DFT results

non-crystalline Ge–As–S (25 at.% Ge, 10 at.% As and 65 at.% S)
functional: HSE06
remark: a learned potential made the glass
calculated E_g excluding tail states: 3.02 eV

non-crystalline As–Sb–Se (7 at.% As, 33 at.% Sb and 60 at.% Se)
functional: r2SCAN with HSE06's shift
remark: a learned potential made the glass; this method failed a lab check: Tauc gap, between like materials
calculated Tauc bandgap E_g: 1.41 eV

a-ZrAlCu (atomic ratio Zr:Al:Cu = 70:20:10)
functional: r²SCAN
remark: a learned potential made the glass
density ρ: 6.060 g/cc
mean coordination number ⟨r⟩: 12.1
average bond length: 3.082 Å
ΔE_f: -0.120 eV atom⁻¹

amorphous Ge10S50Te40
functional: r2SCAN+rVV10
remark: a learned potential made the glass
density ρ: 4.086 g/cc
Young's modulus (Y): 16.6 GPa
mean coordination number ⟨r⟩: 2.32
average bond length: 2.434 Å
ΔE_f: 0.00768 eV atom⁻¹

non-crystalline Si-Y-B-O-N (cation ratio Si:Y:B = 62:22:16, N/(N+O) = 0.25)
functional: r2SCAN with HSE06's shift
remark: a learned potential made the glass
calculated Tauc bandgap E_g: 4.94 eV
n at 633 nm: 1.757

non-crystalline Si-Zr-B-O-N (cation ratio Si:Zr:B = 69:24:7, N/(N+O) = 0.3)
functional: r2SCAN with HSE06's shift
remark: a learned potential made the glass
calculated Tauc bandgap E_g: 3.99 eV
n at 633 nm: 1.815

non-crystalline ZnSiWGaOx (Zn:Si:W:Ga = 51:23:20:6)
functional: r2SCAN+rVV10
remark: a learned potential made the glass
density ρ: 4.806 g/cc
Young's modulus (Y): 60.7 GPa
average cation coordination number: 4.28
average bond length: 1.856 Å
ΔE_f: -2.15 eV atom⁻¹

non-crystalline Si0.493C0.507:H (27 at.% H, 2.465 g/cc)
functional: r²SCAN
remark: a learned potential made the glass
zero-frequency dielectric constant: 9.17

amorphous Sb8Te64S28
functional: r2SCAN with HSE06's shift
remark: a learned potential made the glass
n at 1550 nm: 4.120

non-crystalline Ge–Si–S (5 at.% Ge, 20 at.% Si and 75 at.% S)
functional: a learned potential
density ρ: 1.773 g/cc
atomic number density: 32.08 atoms/nm³
average coordination: 2.516

non-crystalline BiNbTiHfOx (Bi:Nb:Ti:Hf = 31:30:28:11)
functional: r2SCAN with HSE06's shift
remark: a learned potential made the glass
calculated Tauc bandgap E_g: 3.80 eV
n at 633 nm: 2.325

non-crystalline Ge–P–Te–Se (30 at.% Ge, 10 at.% P, 43 at.% Te and 17 at.% Se)
functional: r²SCAN
remark: a learned potential made the glass
zero-frequency dielectric constant: 19.5

non-crystalline Ag–Ge–Te–S (10 at.% Ag, 23 at.% Ge, 37 at.% Te and 30 at.% S)
functional: r2SCAN with HSE06's shift
remark: a learned potential made the glass; this method failed a lab check: Tauc gap, between like materials
calculated Tauc bandgap E_g: 0.674 eV

non-crystalline Ge–Si–Se (37 at.% Ge, 5 at.% Si and 58 at.% Se)
functional: r2SCAN with HSE06's shift
remark: a learned potential made the glass; this method failed a lab check: Tauc gap, between like materials
calculated Tauc bandgap E_g: 1.29 eV

non-crystalline Ge–As–Sb–S (11.5 at.% Ge, 24 at.% As, 11 at.% Sb and 53.5 at.% S)
functional: HSE06
remark: a learned potential made the glass
calculated E_g excluding tail states: 2.41 eV

non-crystalline ZrBiHfTeOx (Zr:Bi:Hf:Te = 50:29:12:9)
functional: r2SCAN with HSE06's shift
remark: a learned potential made the glass
calculated Tauc bandgap E_g: 3.88 eV
n at 633 nm: 2.226